Computed values

When the band of the rock of AsH2 bonded to Si (mixed with the bend of SiH bonded to three Si; one mode per cell) at the reacting site after the step AsH3(g) → AsH2* + H* (at two bonded surface atoms (bare Si and bare Si)) on Si(110) slab with H atoms on the remaining surface sites (in-plane cell area of 1.3 nm²) is calculated with PBEsol (remark: not checked against measurements; the product may have lower forms; rough, from few k-points), the infrared intensity (per cell, summed over both in-plane directions) is 11 km/mol.

We ran PBEsol on the band of the bend of OH bonded to Si (mixed with the motion of the slab's own bonds; the higher in wavenumber of 2 such; one mode per cell) at the reacting site before the step O-H* + Si(nPr)Cl3 → O-SiCl3* + C3H8 on hydroxylated α-cristobalite SiO2(101) (single silanols, 4.9 OH/nm²) (in-plane cell area of 1.6 nm²) (remark: not checked against measurements) and found that its infrared intensity (per cell, field normal to the surface) is 13 km/mol.